Calculated properties

1. In$_{6}$PAs$_{5}$ (No. 21): PBE0 theoretical energy band gap 1.07 eV